First-principles data

tetragonal CuZr2; PBEsol; calculated E_gap 0.00 eV [lab value: band gap 0 eV (a metal, no gap)]
iron monoxide [P4_2/mmc]; revPBE (remark: not the ground state); calculated E_gap 0.00 eV
(001) TiSiGe surface [P2/c], 6.3 Å film; revPBE; calculated E_gap 0.00 eV
MgP2TiS6 [C2]; PBE+rVV10L (remark: not the ground state); calculated E_gap 0.00 eV
(11-20) Hg3S2Te surface [P3m1], 6.6 Å film; HSE06; calculated E_gap 1.55 eV
LaLuO3 [P21/m]; PBE0@PBE; calculated E_gap 6.62 eV [lab value: LaLuO3 (perovskite, Pnma): optical gap 5.6 eV]
HfZrO3Te [Pmm2], 2D form, 1 layer; LDA; calculated E_gap 1.00 eV
(11-20) InGaO3 surface [R3c], 5.3 Å film; PBE; calculated E_gap 1.40 eV [lab value: bulk InGaO3 (β-Ga2O3 type, C2/m): band gap 3.3 eV (approximate)]
KCuMnS2 [I-4m2]; WC; calculated E_gap 0.25 eV
PbSnS2 [Amm2], (010) surface, 10.3 Å film; rev-vdW-DF2; calculated E_gap 0.96 eV [lab value: bulk PbSnS2 (Pnma): optical gap 1.05 eV]
NaInSe2 [R-3m]; HSE06@PBE; calculated E_gap 1.80 eV
(010) SnGeO4 surface [P2_1/c], 4.9 Å film; PBE; calculated E_gap 1.27 eV
CuAlW2O8 [C2/c]; PBE+U; calculated E_gap 1.31 eV
(11-20) GaBN2 surface [P3m1], 5.7 Å film; r2SCAN; calculated E_gap 2.25 eV
Al3InN4 [P-43m]; PBE; calculated E_gap 2.37 eV
(100) zirconium(IV) oxide surface [P4_2/nmc], 3.6 Å film; revPBE; calculated E_gap 3.62 eV [lab value: bulk ZrO2 (tetragonal, P42/nmc): band gap 5.8 eV]